DFT results

According to DD-PBE0 on HSE06 geometries, a Sn–Cu defect pair (Sn(Hf)–Cu(i)) in monoclinic HfO2 (space group #14) (defect charge 0, electron spin 1/2, point symmetry ~C1) (remark: this charge is never the stable one) has a total net spin on copper atoms of 0.09 electrons, a total net spin on hafnium atoms of 0.06 electrons, a total net spin on oxygen atoms of 0.50 electrons and a total net spin on tin atoms of 0.35 electrons.
According to PBEsol on HSE06 geometries, a Cu dopant on an Y site in bixbyite O3Y2 (q = +2, S = 1, 6-coordinate Y site, mean Y–O distance 2.28 Å, near-C1 symmetry) (remark: a lower, rearranged state exists) has a total net spin on copper atoms of 0.05 electrons, a total net spin on oxygen atoms of 1.99 electrons and a total net spin on yttrium atoms of -0.04 electrons.